DFT results

- reaction Rh(Me-amd)(CO)2* → Rh(CO)2* + Me-amd* on Si-terminated MnP-type RhSi(011) (axes b < a < c), Me-amd: N,N'-dimethylacetamidinate: harmonic transition-state theory on r2SCAN+rVV10//rev-vdW-DF2 (remark: the same calculation in rev-vdW-DF2 missed its lab check on barriers; no saddle, as the path falls straight to the products) log₁₀ of the forward rate constant kf (s⁻¹) at 200 °C 12.7, log₁₀ of the forward rate constant kf (s⁻¹) at 300 °C 12.7, log₁₀ of the forward rate constant kf (s⁻¹) at 400 °C 12.6, log₁₀ of the surface reaction probability per collision from the gas phase at 300 °C 0.0
- elementary step CH2CHCHO* + O* → CH2CHCO* + OH* on Ru(0001): harmonic transition-state theory on rev-vdW-DF2 (remark: this method missed its lab check on barriers) base-10 logarithm of the per-site forward rate constant in s⁻¹ at 200 °C and unit coverages -1.1, base-10 logarithm of the per-site forward rate constant in s⁻¹ at 300 °C and unit coverages 1.4, base-10 logarithm of the per-site forward rate constant in s⁻¹ at 400 °C and unit coverages 3.1, common logarithm of the rate constant of the back reaction in s⁻¹ per site, at 300 °C and unit coverages 4.4
- MoO(C2H4)F3* → MoOF3* + C2H4* on Mo(110): harmonic transition-state theory on optB88-vdW//rev-vdW-DF2 (remark: the same calculation in rev-vdW-DF2 missed its lab check on barriers) log₁₀ of the forward rate constant kf (s⁻¹) at 200 °C 10.5, log₁₀ of the forward rate constant kf (s⁻¹) at 300 °C 10.9, log₁₀ of the forward rate constant kf (s⁻¹) at 400 °C 11.1, common logarithm of the rate constant of the back reaction in s⁻¹ per site, at 300 °C and unit coverages 6.0
- COH* decomposition to CO* + H* on the Si termination of C49-TiSi2(021) in the a < c < b cell setting: harmonic transition-state theory on rev-vdW-DF2 (remark: this method missed its lab check on barriers) log₁₀ of the forward rate constant kf (s⁻¹) at 200 °C 7.3, log₁₀ of the forward rate constant kf (s⁻¹) at 300 °C 8.1, log₁₀ of the forward rate constant kf (s⁻¹) at 400 °C 8.8, common logarithm of the rate constant of the back reaction in s⁻¹ per site, at 300 °C and unit coverages 1.2
- reaction Mo(C6H6)2* → Mo(cyclo[CCHCHCHCHCH])(C6H6)* + H* on Mo/N-terminated β-Mo2N(001): harmonic transition-state theory on r2SCAN+rVV10//rev-vdW-DF2 (remark: the same calculation in rev-vdW-DF2 missed its lab check on barriers) log₁₀ of the forward rate constant kf (s⁻¹) at 200 °C 11.1, log₁₀ of the forward rate constant kf (s⁻¹) at 300 °C 11.5, log₁₀ of the forward rate constant kf (s⁻¹) at 400 °C 11.7, common logarithm of the rate constant of the back reaction in s⁻¹ per site, at 300 °C and unit coverages -18.3, log₁₀ of the surface reaction probability per collision from the gas phase at 300 °C 0.0
- the reaction SiH2Cl* → SiH2* + Cl* on W(110): harmonic transition-state theory on RPBE//rev-vdW-DF2 log₁₀ of the forward rate constant kf (s⁻¹) at 200 °C 7.5, log₁₀ of the forward rate constant kf (s⁻¹) at 300 °C 8.4, log₁₀ of the forward rate constant kf (s⁻¹) at 400 °C 9.1, common logarithm of the rate constant of the back reaction in s⁻¹ per site, at 300 °C and unit coverages 3.4
- dissociation of adsorbed Al(CH3)ClF into adsorbed AlClF and CH3 on the Al-terminated Al3Ta(110) surface: harmonic transition-state theory on RPBE//rev-vdW-DF2 log₁₀ of the forward rate constant kf (s⁻¹) at 200 °C 2.4, log₁₀ of the forward rate constant kf (s⁻¹) at 300 °C 4.1, log₁₀ of the forward rate constant kf (s⁻¹) at 400 °C 5.3, common logarithm of the rate constant of the back reaction in s⁻¹ per site, at 300 °C and unit coverages 8.8, log₁₀ of the surface reaction probability per collision from the gas phase at 300 °C -2.6
- reaction cyclo[CCHCHCHCHCH]* → cyclo[CCCHCHCHCH]* + H* on Mo/Si-terminated tetragonal MoSi2(110): harmonic transition-state theory on RPBE//rev-vdW-DF2 log₁₀ of the forward rate constant kf (s⁻¹) at 200 °C 11.4, log₁₀ of the forward rate constant kf (s⁻¹) at 300 °C 11.7, log₁₀ of the forward rate constant kf (s⁻¹) at 400 °C 12.0, common logarithm of the rate constant of the back reaction in s⁻¹ per site, at 300 °C and unit coverages 6.2
- surface reaction AlH* ⟶ Al* + H* on the Al/Sc-terminated Al3Sc(111) slab: harmonic transition-state theory on rev-vdW-DF2 (remark: this method missed its lab check on barriers) log₁₀ of the forward rate constant kf (s⁻¹) at 200 °C 9.8, log₁₀ of the forward rate constant kf (s⁻¹) at 300 °C 10.3, log₁₀ of the forward rate constant kf (s⁻¹) at 400 °C 10.7, common logarithm of the rate constant of the back reaction in s⁻¹ per site, at 300 °C and unit coverages 8.3
- bond scission in Si2H6* yielding SiH3SiH2* + H* on Si-terminated TiSi(210) (axes chosen so that b < c < a): harmonic transition-state theory on optB88-vdW//rev-vdW-DF2 (remark: the same calculation in rev-vdW-DF2 missed its lab check on barriers; an adsorbate has partly split; the barrier may be far too high, as the path may not begin at the reactant's lowest pose) log₁₀ of the forward rate constant kf (s⁻¹) at 200 °C 9.5, log₁₀ of the forward rate constant kf (s⁻¹) at 300 °C 10.3, log₁₀ of the forward rate constant kf (s⁻¹) at 400 °C 10.8
- elementary step CH2CH* + O* → CH2C* + OH* on Ir(211): harmonic transition-state theory on rev-vdW-DF2 (remark: this method missed its lab check on barriers) base-10 logarithm of the per-site forward rate constant in s⁻¹ at 200 °C and unit coverages -3.2, base-10 logarithm of the per-site forward rate constant in s⁻¹ at 300 °C and unit coverages -0.4, base-10 logarithm of the per-site forward rate constant in s⁻¹ at 400 °C and unit coverages 1.5, common logarithm of the rate constant of the back reaction in s⁻¹ per site, at 300 °C and unit coverages 0.6
- CCHCHCCO* → CCHCHC* + CO* on Rh(211): harmonic transition-state theory on r2SCAN+rVV10//rev-vdW-DF2 (remark: the same calculation in rev-vdW-DF2 missed its lab check on barriers; the slab's lower magnetic state isn't used) log₁₀ of the forward rate constant kf (s⁻¹) at 200 °C 8.6, log₁₀ of the forward rate constant kf (s⁻¹) at 300 °C 9.4, log₁₀ of the forward rate constant kf (s⁻¹) at 400 °C 10.0, common logarithm of the rate constant of the back reaction in s⁻¹ per site, at 300 °C and unit coverages -1.2